Calculated properties

| compound | method | remark | result |
|---|---|---|---|
| the gas-phase ligand exchange SnH(CH3)3 + AlH3 → SnH2(CH3)2 + AlH2(CH3) | ωB97M-V//ωB97X-D3(BJ) | not checked against measurements | ΔH_r(T = 298 K) -21.2 kJ/mol; Gibbs free energy of reaction at 100 °C and 1 bar -30.0 kJ/mol; Gibbs free energy of reaction at 200 °C and 1 bar -32.3 kJ/mol; Gibbs free energy of reaction at 300 °C and 1 bar -34.6 kJ/mol; Gibbs free energy of reaction at 400 °C and 1 bar -37.0 kJ/mol |
| gas-phase protolysis SiH(N(CH3)2)3 + HCOOH → Si(N(CH3)2)3(OCHO) + H2 | PW6B95-D3(BJ)//ωB97X-D3(BJ) | - | ΔH_r(T = 298 K) -106.4 kJ/mol |
| vapor-phase oxidative addition (OA) step RhH(CO)₃ + SiHCl₃ → RhH₂(SiCl₃)(CO)₃ | ωB97M-V//ωB97X-D3(BJ) | this method missed its lab check on transition metals' reaction enthalpies | ΔH_r(T = 298 K) -81.1 kJ/mol; Gibbs free energy of reaction at 100 °C and 1 bar -14.8 kJ/mol; Gibbs free energy of reaction at 200 °C and 1 bar 3.8 kJ/mol; Gibbs free energy of reaction at 300 °C and 1 bar 22.2 kJ/mol; Gibbs free energy of reaction at 400 °C and 1 bar 40.6 kJ/mol |
| gas-phase formation of SiHBrCl₂ and H₂ from SiH₂Cl₂ and HBr by protonolysis | r²SCAN-D4//ωB97X-D3(BJ) | - | ΔH_r(T = 298 K) -80.9 kJ/mol |